TiMnGaC (P63mc) / MACE-MPA-0 (machine-learned potential) / bulk modulus: 117 GPa
Ca2Y3LuO8 (Cm) / MACE-MPA-0 (machine-learned potential) / bulk modulus: 120 GPa
AgZn4 (C2/m) / PET-MAD-S 1.6 (machine-learned potential) / bulk modulus: 84 GPa
Ta2W2Mo (R-3m) / DFT (PBEsol) / bulk modulus: 268 GPa